First-principles data

clean cubic TaN(100) in a distorted geometry, surface Ta atom (bonded to 5 N, and to N of the adsorbate; 0.4 Å below the adsorbate-free surface's top heavy atom; one of 2 alike) beside intact adsorbed W(NtBu)2(NMe2)2, θ = 0.65 nm⁻² by RPBE ΔSCF on r2SCAN+rVV10 geometries (remark: its lab check passed, but had no case like this; the thin slab distorts; the surface is metastable, as it has a lower form; the slab is probably too thin, so it may be 0.4 eV off; at best metastable, as a reacted form is lower; a bond of the surface opens) -> core-level Ta 4f7/2 binding-energy shift (relative to the substrate's own line) -0.19 eV